Calculated properties

* Pt4CoCuAl6 (No. 139), ε_biax = -0.5% in the (001) plane: TASK near-Fermi-level density of states (DOS, window half-width ≈ 0.4 eV) 0.305 states/eV per atom